Computed values

- amorphous SiO2 with 4.1 OH per nm², C atom (in a molecule with no bond to the surface; bonded to H and 2 C; one of 5 alike) of intact adsorbed benzaldehyde, coverage 0.69 per nm²: r2SCAN ΔSCF on r2SCAN+rVV10 geometries (remark: not checked against measurements; one small patch, and a learned potential made the glass; the surface is metastable, as it has a lower form; at best metastable, as a reacted form is lower) core-level C 1s binding-energy shift (relative to C bonded to H and 2 C in gaseous benzaldehyde, a mean over 5 such atoms) -0.50 eV, initial-state part of the C 1s shift (relative to C bonded to H and 2 C in gaseous benzaldehyde, a mean over 5 such atoms) 0.31 eV, final-state (screening) part of the C 1s shift (relative to C bonded to H and 2 C in gaseous benzaldehyde, a mean over 5 such atoms) -0.81 eV